DFT results

Crystal	Symmetry	Case	Method	Result
monoclinic InSbS	Cm, #8	-	r2SCAN+rVV10	mean electron mass 0.24 m_e
ScMg3	Pm-3m	-	r2SCAN meta-GGA	volume 23 Å³/atom
rhombohedral K6Na2MnW6O24·12H2O	R-3m, #166	-	r2SCAN+U	site moments (Mn) 2.74 μB
orthorhombic C2H8I3NSn	Pna21, #33	-	r2SCAN+rVV10	mean Bader basin volume (N) 10.8 Å³; mean Bader basin volume (H) 5.9 Å³; mean Bader basin volume (Sn) 26.6 Å³; mean Bader basin volume (C) 10.0 Å³; mean Bader basin volume (I) 49.5 Å³
tetragonal YPdGa2Al	I-4m2, #119	-	r2SCAN meta-GGA	nearest neighbours (Ga–Ga) 2.42 Å; nearest neighbours (Ga–Al) 2.55 Å; nearest neighbours (Pd–Ga) 2.55 Å; nearest neighbours (Y–Ga) 3.10 Å
tetragonal ZrTaPd14	P4/mmm, #123	-	r2SCAN meta-GGA	reflectance (450 nm) 59 %; reflectance (550 nm) 62 %; reflectance (633 nm) 63 %; reflectance (650 nm) 63 %
Y8Ge3BiTe4	R-3m	-	r2SCAN+rVV10	band centre from the Fermi level (filled shells, Te 5p) -3.85 eV
hexagonal Ba2TeS	P63/mmc, #194	-	r2SCAN meta-GGA	r2SCAN gap without the coupling 1.90 eV
Li5Cu3O6	P1	-	r2SCAN shifted to the HSE06 gap	refractive index at 589 nm (at 39° from a) 1.78; refractive index at 589 nm (at 24° from b) 2.48; refractive index at 589 nm (at 48° from c) 4.41
orthorhombic TlSrRhF6	Imma, #74	-	r2SCAN shifted to the HSE06 gap	onset of direct absorption at 1 per μm 3.84 eV; calculated onset above band gap 0.79 eV; onset of direct absorption at 10 per μm 3.91 eV; direct absorption at 589 nm 0.00 per μm; efficiency of an ideal solar cell 0.5 μm thick by direct absorption 0.8 %
orthorhombic YCu2Ge	Cmcm, #63	-	r2SCAN meta-GGA	field gradient Vzz (Y) 4.14 ×10²¹ V/m²; field gradient's asymmetry (Y) 0.21; field gradient Vzz (Cu) -2.35 ×10²¹ V/m²; field gradient's asymmetry (Cu) 0.72; quadrupole coupling size (Cu) 12.5 MHz; highest NQR line (Cu) 6.78 MHz
tetragonal Ti2FePdSb2	I-42d, #122	recoil-free γ-ray resonance absorption by antimony-121	r2SCAN meta-GGA	isomer shift against InSb (Sb) 2.68 mm/s; quadrupole coupling (Sb) 1.88 mm/s; field gradient Vzz (Sb) -4.29 ×10²¹ V/m²; field gradient's asymmetry (Sb) 0.91
tetragonal Sr3SnSe4	P4/mmm, #123	-	HSE06 hybrid DFT	calculated least direct gap 1.02 eV; calculated band gap with spin-orbit coupling 0.94 eV; calculated least direct gap with spin-orbit coupling 0.96 eV
tetragonal Cs2RbSn2I7	I4/mmm, #139	-	r2SCAN+rVV10	mean Bader basin volume (Cs) 43.4 Å³; mean Bader basin volume (Rb) 36.0 Å³; mean Bader basin volume (Sn) 23.5 Å³; mean Bader basin volume (I) 55.4 Å³
CsCrTiF6	C2	-	r2SCAN+U	volume 17 Å³/atom
orthorhombic Zr6CuC4	Cmcm, #63	-	r2SCAN meta-GGA	field gradient Vzz (Cu) -4.98 ×10²¹ V/m²; field gradient's asymmetry (Cu) 0.30; quadrupole coupling size (Cu) 26.5 MHz; highest NQR line (Cu) 13.5 MHz
U2TiS5	Pnma	-	r2SCAN meta-GGA	mean Bader basin volume (U) 19.4 Å³; mean Bader basin volume (Ti) 9.5 Å³; mean Bader basin volume (S) 22.0 Å³
CsAgPb2Cl6	P1	-	r2SCAN+rVV10	mean Bader charge (Cs) 0.88 e; mean Bader charge (Ag) 0.62 e; mean Bader charge (Pb) 1.33 e; mean Bader charge (Cl) -0.69 e
tetragonal LaY2Au3	P4/mmm, #123	-	r2SCAN meta-GGA	wavelength (dip in reflectance) 410 nm; reflectance (dip in reflectance) 26 %
Rb3CdCr2Cl9	P-3m1	-	HSE06 hybrid DFT	calculated band gap 1.4 eV
tetragonal MnPdPt2	P4/mmm, #123	-	r2SCAN meta-GGA	permittivity at 633 nm (ε1) -3.4; permittivity at 633 nm (ε2) 22
trigonal Na3AmSb2	P-3m1, #164	-	HSE06 hybrid DFT	calculated band gap 0.0 eV
monoclinic Cs2Ac2NpSe6	C2/m, #12	-	HSE06 hybrid DFT	calculated least direct gap 2.49 eV
orthorhombic Fr2PdP	Amm2, #38	-	r2SCAN+rVV10	states at the Fermi level per eV per atom of its element (Pd 4d) 0.43; states at the Fermi level per eV per atom of its element (P 3p) 0.78
cubic Ta6GaSb	Pm-3, #200	-	r2SCAN meta-GGA	interband ε2 (3 eV) 18; interband ε2 (5 eV) 13
tetragonal Ba2Cd	I4/mmm, #139	-	r2SCAN+rVV10	states at the Fermi level per eV per atom of its element (Ba 5d) 1.09; states at the Fermi level per eV per atom of its element (Cd 4d) 0.011
tetragonal Ba2Mg5In3	P-4m2, #115	-	r2SCAN meta-GGA	permittivity at 633 nm (ε1) -4.0; permittivity at 633 nm (ε2) 20
hexagonal YN	P63/mmc, #194	-	r2SCAN meta-GGA	bulk over shear modulus 2.48; longitudinal sound speed 6.51 km/s; transverse sound speed 3.33 km/s; mean sound speed 3.73 km/s; Debye temperature 431 K; minimum lattice thermal conductivity 1.1 W/(m K)
Mg4AuGa	P4/mmm	-	r2SCAN meta-GGA	absorption of a small sphere in water (400 to 700 nm) 22 μm²/μm³; absorption of a small sphere in water (700 to 1350 nm) 3.1 μm²/μm³
orthorhombic Bi3IrO7	Cmcm, #63	-	r2SCAN meta-GGA	magnetisation 0.058 T; spin polarisation at Fermi level -14 %
La2Pt4InSi3	P-4m2	-	r2SCAN meta-GGA	states at the Fermi level per eV per atom of its element (La 5d) 0.70; states at the Fermi level per eV per atom of its element (La 4f) 0.076; states at the Fermi level per eV per atom of its element (Pt 5d) 0.30; states at the Fermi level per eV per atom of its element (In 5s) 0.037; states at the Fermi level per eV per atom of its element (In 5p) 0.43; states at the Fermi level per eV per atom of its element (Si 3p) 0.38
rhombohedral Cs3CeY3Se8	R-3m, #166	-	r2SCAN+rVV10	electrons per atom (filled shells, Cs 5p) 6.0; band centre from the valence band top (filled shells, Cs 5p) -8.00 eV; electrons per atom (filled shells, Ce 5d) 2.1; electrons per atom (filled shells, Ce 4f) 1.0; band centre from the valence band top (filled shells, Ce 4f) -0.55 eV; electrons per atom (filled shells, Y 4d) 1.7